Calculations on an O atom (neighbours Ga at 1.80 Å (which has 4 O), Zn at 1.91 Å (2 O), In at 2.12 Å (5 O); 3.22 Å from the defect) at an O vacancy (charge 0; the missing O was bonded to 2 In, 1 Ga and 1 Zn; nearest metals Ga at 1.6 Å, Zn at 1.7 Å, In at 2.5 Å, In at 3.2 Å and Ga at 3.8 Å) in reduced-density amorphous InGaZnO₄ (ρ = 5.24 g cm⁻³) with LAK on r2SCAN geometries (remark: such values missed their lab check; a learned potential made the glass; the sign means little, as η is near 1) yield a NQCC C_Q for ¹⁷O of -2.58 MHz and an EFG asymmetry parameter η of 0.89.

Calculations on an O atom (bonded to 2 In, 1 Ga and 1 Zn; to 3 In and 1 Ga without the defect; 3.70 Å from the defect) at an O vacancy holding one H (charge -1; as H on metal; the missing O was bonded to 3 In and 1 Zn; nearest metals In at 2.0 Å, In at 2.1 Å, Zn at 2.3 Å, In at 2.5 Å and Zn at 3.3 Å) in amorphous In-Ga-Zn oxide (In:Ga:Zn = 2:1:1) with r2SCAN (remark: such values missed their lab check; a learned potential made the glass; it may ionize in a larger cell; metals trap two of the electrons, and in HSE06 such forms are almost never as stable as charge +1; includes a lasting rearrangement of the glass) yield a NQCC C_Q for ¹⁷O of 2.32 MHz and an EFG asymmetry parameter η of 0.27.